{"formula": "NaPtAsS2", "sg": "P21", "xc": "r²SCAN, over all directions", "average electron effective mass [m_0]": 0.63}
{"formula": "Fe12CN2", "sg": "C2/c", "case": "(11-1) surface", "xc": "DFT-r2SCAN", "specific surface energy [J/m²]": 2.15}
{"formula": "FeCo2Ni2", "sg": "No. 65", "xc": "DFT-r2SCAN", "largest atom-resolved magnetic moment [μB]": 3.10, "saturation magnetisation μ_0M_s [T]": 1.72, "abs(P(E_F)) [%]": 50, "energy gain of the FM state over the most stable alternative spin configuration [meV per magnetic atom]": 46}
{"formula": "Na5Mg4Au5Sc2Sn4O20", "sg": "P-1", "xc": "DFT-r2SCAN", "ΔE_f [eV/atom]": -2.01}
{"formula": "CsRaBiTeO6", "sg": "No. 166", "xc": "DFT-PBEsol", "magnetic moment [Bohr magnetons per atom]": 0.00}
{"formula": "DyInTe2", "sg": "R-3m", "xc": "r²SCAN+rVV10", "atomic volume [A^3/atom]": 33.0}
{"formula": "LiMg14InSeS15", "sg": "P2/m", "xc": "DFT-HSE06", "magnetic moment [Bohr magnetons per atom]": 0.00}
{"formula": "Ba4Mo3O12(AsO4)", "sg": "No. 5", "xc": "DFT-r2SCAN", "remark": "the magnetic order is undecided", "magnetic moment [Bohr magnetons per atom]": 0.04}
{"formula": "Ti3V2Si3", "sg": "No. 193", "case": "(21-30)-oriented surface", "xc": "DFT-r2SCAN", "electron work function [eV]": 4.20}
{"formula": "Sc3O4F", "sg": "No. 12", "case": "H(i) center", "xc": "derived from HSE06, and from the study of a defect (r²SCAN, against HSE06's band edges)", "defect formation energy of hydrogen in the +1 charge state at the hydrogen donor transition level [eV]": 1.46}
{"formula": "Mn6In2B", "sg": "No. 164", "xc": "DFT-r2SCAN", "ΔE_f [eV/atom]": -0.07}
{"formula": "InGaTe2", "sg": "No. 10", "xc": "DFT-HSE06", "calculated direct band gap [eV]": 1.80}